r2SCAN meta-GGA predicts that W₅N₆ (P6₃/mcm, hexagonal) has a formation energy per atom of -0.51 eV/atom.

rev-vdW-DF2 predicts that SbPO₄ (P2₁/m, monoclinic) has a formation energy per atom of -1.96 eV/atom.

r2SCAN meta-GGA gives Sr₂Pd₃ (Cmce, orthorhombic) a formation energy per atom of -0.65 eV/atom.

HSE06+D3 gives Cd2Sn2As3P (C2) a formation energy per atom of -0.13 eV/atom.

r²SCAN+rVV10 predicts that Mg₃Al₁₄O₂₄ (Cm, monoclinic) has a formation energy per atom of -3.31 eV/atom.

r2SCAN meta-GGA gives Sc₂AlB₆ (P6/mmm, hexagonal) a formation energy per atom of -0.62 eV/atom.

r2SCAN meta-GGA predicts that GaZr₃₁N₃₂ (Pm3̄m, cubic) has a formation energy per atom of -1.86 eV/atom.

HSE06 hybrid DFT predicts that Pb₈ZrTi₇O₂₄ (Pm3̄m, cubic) has a formation energy per atom of -2.35 eV/atom.

r2SCAN meta-GGA gives Gd₈Lu₇GaO₂₄ (P1̄, triclinic) a formation energy per atom of -3.63 eV/atom.

OFR2 predicts that Sr₃Mg₄Si₄ (Immm, orthorhombic) has a formation energy per atom of -0.40 eV/atom.

DFT (PBEsol) gives LaPd2Ga (Pnma) a formation energy per atom of -0.86 eV/atom.

r2SCAN meta-GGA predicts that Pt₈Ag (P3̄1m, trigonal) has a formation energy per atom of 0.02 eV/atom.

r2SCAN meta-GGA gives Ba3YMg4 (P4/mmm) a formation energy per atom of -0.04 eV/atom.

r²SCANh gives rutile SnO₂ a formation energy per atom of -1.86 eV/atom. Measurements on it find a formation enthalpy of -581 kJ/mol (tetragonal, 293 K).

r²SCAN+U gives NiTiTeO₆ (P3̄1c, trigonal) a formation energy per atom of -1.86 eV/atom.

r2SCAN meta-GGA gives Y₁₆Hf₄N₂₀Br (P4̄, tetragonal) (nonmagnetic calculation) a formation energy per atom of -1.75 eV/atom.